DFT results

crystal  case  method  remark  result
interstitially dissolved subsurface P in TiN(100)  1.4 P atoms/nm², most stable site 2.15 to 4.3 Å deep  rev-vdW-DF2  this method missed its lab check on pure metals; metastable, as a structure with a displaced host atom lies over 1 eV lower  incorporation energy of P with μ_P = E(PH$_{3}$) − 3/2 E(H$_{2}$) (gas-phase molecules, negative when exothermic) 8.65 eV; energy relative to the P adatom 8.89 eV
GaN  complex of Al on the Ga site and P on the N site, net spin 1 μB at charge +1 and 0 μB at charge 0  DD-r2SCAN  the pair isn't bound at some charges; from an extrapolated curve; such values missed their lab check  lattice relaxation energy in charge state +1, starting from the relaxed structure of charge state 0 0.37 eV; Huang–Rhys factor for lattice relaxation after the charge-state change 0 → +1, evaluated in charge state +1 8.0
α-cristobalite SiO2(101) with 4.9 single silanols per nm²  reaction O-W(NtBu)2(NMe2)* → O-WH(NtBu)2* + MeN=CH2 (β-hydride elimination; following O-H* + W(NtBu)2(NMe2)2 → O-W(NtBu)2(NMe2)* + HNMe2; the grafted W is bonded to one O of the surface), 1.63 nm² cell  r2SCAN+rVV10  -  top of the slab's occupied states referenced to vacuum before the step -5.59 eV; E$_{LUMO}$ of the slab vs. vacuum (before the step) -1.38 eV; change in the slab's outward dipole per supercell on going from the initial surface to the saddle point 0.33 e Å
a single Pt adatom on Ir(110)  -  transition-state theory on r2SCAN+rVV10 with PBEsol's prefactor  this method missed its lab check on barriers; the program warned about an electronic state; the slab's magnetism may be an artefact  adatom hop rate per path along the easy diffusion direction at 25 °C 0.0013 s⁻¹; adatom hop rate per path along the easy diffusion direction at 100 °C 1.4 s⁻¹; adatom hop rate per path along the easy diffusion direction at 250 °C 3900 s⁻¹; adatom hop rate per path along the easy diffusion direction at 400 °C 320000 s⁻¹